AgW3 in No. 221 was studied in BLYP, where its density of states within about 0.2 eV of the Fermi energy equals 0.551 states/eV per atom and its mean carrier speed at the Fermi energy equals 6.598 10⁵ m/s.
a (101)-oriented Co2YB2 surface in No. 139 (10.0 Å film) was studied in DFT (PBE), where its average nearest-neighbor distance ⟨dNN⟩ equals 2.134 Å, its film thickness (nucleus to nucleus) equals 8.661 Å and its shortest interatomic distance equals 1.904 Å.
Within HSE06@PBE, a (0001)-oriented alpha-quartz silicon dioxide surface (9.2 Å film) is found to have an electron affinity (EA) of 4.28 eV. In the lab, SiO2 (amorphous) shows an electron affinity of 0.9 eV (300 K, approximate).
Within DFT (PBE), a (100)-oriented NiCo2Si6 surface in No. 139 (7.5 Å film) (remark: doubtful: it includes the strain energy of another functional's geometry) is found to have a surface energy of 1.55 J/m2.
Within PBE+D3(BJ), an ultrathin sheet of CdPbTe2 in No. 160 (2 layers) (remark: doubtful) is found to have an electron affinity (EA) of 4.32 eV.
Within DFT (PBE), a (111) film of Zr3Al (about 8 Å thick, with Tl for the outermost Al) is found to have a density of states within about 0.2 eV of the Fermi energy of 1.692 states/eV per atom.
Within PET-MAD-S 1.6 (machine-learned potential), the (101) surface of W2B in I4/mcm (7.2 Å film) is found to have a surface energy of 3.52 J/m2.
A neutral As vacancy in ordered SnAs0.75P0.25 in No. 221 (32-atom cell) was studied in DFT (PBE), where its average outward displacement of the defect's nearest neighbors equals 0.001 Å and its maximum host-atom displacement Δr_max equals 0.013 Å.
Within RPBE+D3, Ga-site Si (site 1 of 2) in Al2Ga2InAs5 in No. 8 (1 in 6) (remark: doubtful: it includes the strain energy of another functional's geometry) is found to have an energy of substitution of 1.28 eV.
a (100)-oriented ordered Sn0.25Si0.75 surface in No. 31 (6.0 Å film, hydrogen-capped) was studied in DFT (r2SCAN), where its electron affinity (EA) equals 3.30 eV.
A sheet of MoReS4 in Pmma (1 layer) was studied in vdW-DF2, where its density of states within about 0.2 eV of the Fermi energy equals 0.487 states/eV per atom.
Within HSE06@PBE, GeSb2Se4 in R3m (remark: doubtful: the step to a band edge, which was taken from another method's bands, may not hold here) is found to have a calculated largest gap near EF of 0.361 eV and a calculated energy gap between occupied and unoccupied states of 0.361 eV.
Within LAK, a (001)-oriented diamond cubic silicon surface in No. 227 (9.6 Å film, hydrogen-capped) is found to have an ionization energy of 5.41 eV.
a (0001)-oriented ilmenite-type magnesium metastannate surface (14.1 Å film) was studied in PBE+D3(BJ), where its calculated smallest valence-to-conduction band gap at the same k-point equals 3.071 eV.
Within SevenNet-0 (machine-learned potential), a (11-20)-oriented HfSiC2 surface in No. 156 (10.0 Å film) is found to have a surface energy of 1.89 J/m2.
Within rVV10, GeSb2S2Te2 in No. 160 is found to have a cell volume per atom of 27.9 A^3/atom.
In substituting for Ge (site 3 of 6) in Ge6SiC in P3m1 (1 in 24) was studied in DFT (r2SCAN), where its energy of substitution equals 0.96 eV.
The (11-20) surface of KO3Br in R3m (18.1 Å film) was studied in DFT (PBE), where its ionization energy equals 6.38 eV.
Au substituting for Co in CoNiB2 in Amm2 (25% Au) was studied in DFT (PBEsol), where its density of states within about 0.4 eV of the Fermi energy equals 0.400 states/eV per atom.
Within DFT (PBE), a neutral N vacancy (next to 1 In, 3 Sc and 2 Y) in InSc2Y2N5 in No. 12 (30-atom cell) is found to have an average outward displacement of the defect's nearest neighbors of 0.060 Å and a maximum host-atom displacement Δr_max of 0.229 Å.
Al2Ga4P3Sb3 in No. 115 was studied in DFT (PBE), where its unit cell dimension a equals 4.141 Å and its cell parameter along the c axis equals 17.61 Å.
A (10-10) film of Al (about 7 Å thick, with Ag for the outermost Al) was studied in MS2, where its workfunction equals 4.33 eV.
ordered Sr0.5Ca0.5Mg2 in No. 186 was studied in PET-MAD-S 1.6 (machine-learned potential), where its Hill-averaged shear modulus GH equals 17.77 GPa, its VRH-averaged elastic modulus E equals 43.37 GPa, its maximum phonon frequency at Γ (simulation cell) equals 250.2 cm^-1, its excess enthalpy over a mechanical mixture of P63/mmc CaMg2 and P63/mmc SrMg2 equals 1.934 meV atom⁻¹, its Voigt-Reuss-Hill Poisson ratio ν_VRH equals 0.220 and its longitudinal wave velocity of the polycrystalline aggregate equals 4.913 km/s.
Within r2SCAN+rVV10, an ultrathin sheet of boron phosphide in No. 194 (2 layers) is found to have an average nearest-neighbor distance ⟨dNN⟩ of 1.849 Å, a distance between the outermost atomic planes of 3.693 Å and an average layer-to-layer distance of 3.692 Å.